Simulation summary

Within r2SCAN + spin-orbit coupling, positive charge carriers (holes) in hexagonal BaAgAs in P63/mmc, hexagonal (remark: The undoped crystal's own electrons and holes change the coefficient by 10 μV/K or more up to 10¹⁸ per cm³ at 600 K and up to 10¹⁹ at 900 K, and the second set's often at heavier doping and lower temperature too. Those values hang on the gap, and on giving electrons and holes the same relaxation time. r2SCAN usually makes a gap too narrow. HSE06 gives these bands a gap of 0.65 eV) is found to have a thermoelectric power at room temperature and a carrier density of 1e+18 cm⁻³ of 292 μV/K, a thermoelectric power at room temperature and a carrier density of 1e+19 cm⁻³ of 155 μV/K and a thermoelectric power at room temperature and a carrier density of 1e+20 cm⁻³ of 61 μV/K.
Within HSE06 + spin-orbit coupling, positive charge carriers (holes) in InRhO3 perovskite is found to have a thermoelectric power at room temperature and a carrier density of 1e+18 cm⁻³ of 740 μV/K, a thermoelectric power at room temperature and a carrier density of 1e+19 cm⁻³ of 542 μV/K, a thermoelectric power at room temperature and a carrier density of 1e+20 cm⁻³ of 344 μV/K and a thermoelectric power at room temperature and a carrier density of 1e+21 cm⁻³ of 149 μV/K.
Within HSE06 + spin-orbit coupling, holes in KAgSe in P4/nmm is found to have a thermoelectric power at room temperature and a carrier density of 1e+18 cm⁻³ of 533 μV/K, a thermoelectric power at room temperature and a carrier density of 1e+19 cm⁻³ of 336 μV/K, a thermoelectric power at room temperature and a carrier density of 1e+20 cm⁻³ of 152 μV/K and a thermoelectric power at room temperature and a carrier density of 1e+21 cm⁻³ of 61 μV/K.
Holes in Y2MgPtO6 in P21/c was studied in HSE06 + spin-orbit coupling, where its thermoelectric power at room temperature and a carrier density of 1e+18 cm⁻³ equals 595 μV/K, its thermoelectric power at room temperature and a carrier density of 1e+19 cm⁻³ equals 398 μV/K, its thermoelectric power at room temperature and a carrier density of 1e+20 cm⁻³ equals 209 μV/K and its thermoelectric power at room temperature and a carrier density of 1e+21 cm⁻³ equals 77 μV/K.